Computed values

r²SCAN+rVV10 run on CoCp2 adsorbed on a free monolayer of MoS2, with one top S in 16 missing, coverage 0.72 per nm², intact (remark: the gap nearly closes, so it's sensitive to the cell and method) finished: deformation energy of the surface = 0.07 eV, deformation energy of the adsorbate = 0.22 eV, interaction energy of the deformed adsorbate and surface = -1.50 eV, nonlocal dispersion term of the adsorption energy = -0.51 eV